First-principles data

crystal	symmetry	case	method	remark	result
ZnCdHgO3	P1	-	TM	doubtful: it includes the strain energy of another functional's geometry	ΔEf -0.88 eV/atom
BaNi2As2	C2/m	-	MACE-MPA-0 (machine-learned potential)	-	atomic volume 20.4 Å^3/atom
YHBrI	P63mc	at 2 GPa	DFT-LDA	-	softest optical mode frequency at q = 0 (negative if unstable) 30.10 cm^-1
AuTaO3	R-3c	-	r2SCAN meta-GGA	-	atomic volume 12.2 Å^3/atom
TiAl3-type Pd3In	-	at p = 2.5 GPa	AM05	-	electronic DOS in a window of about ±0.2 eV centered on the Fermi energy 0.429 states/eV per atom; average Fermi velocity 6.131 10⁵ m/s
KCdSbBrCl5	P1	-	DFT (PBEsol)	without LO-TO splitting	highest Γ-point phonon frequency 238 cm^-1
Y2Pd2O5	P4_2/m	-	r2SCAN+D3(BJ)-ATM	-	harmonic mean of the directional hole effective masses 2.885 m_0; highest zone-center phonon frequency of the computed cell 624.2 cm^-1
IrCu2Ga	P4/mmm	-	HSE06 hybrid DFT	-	single-crystal elastic constant C13 134.6 GPa; single-crystal elastic constant C33 252.6 GPa; single-crystal elastic constant C44 101.7 GPa; ν (Hill average) 0.313; polycrystalline longitudinal sound velocity 4.850 km/s; polycrystalline shear wave velocity 2.530 km/s
GaB3N4	P-43m	-	DFT (PBEsol)	-	theoretical Eg 3.60 eV
K2SeSO5	P1	-	r2SCAN+rVV10	-	atomic volume 17.8 Å^3/atom
Rb4HClBr2	P2/m	uniaxial strain ε = -1% along [001]	HSE06 hybrid DFT	-	lattice parameter a 8.226 Å; unit cell dimension b 4.749 Å; unit-cell edge length c 8.153 Å; mass per unit volume 2.972 g/cm3; average distance from each atom to its closest neighbor 3.280 Å; shortest Cl–X distance (X in the first shell) 3.294 Å
Fr2RhF5	P4/mmm	(001) biaxial strain, ε = -2%	DFT (PBEsol)	-	softest optical mode frequency at q = 0 (negative if unstable) -67.21 cm^-1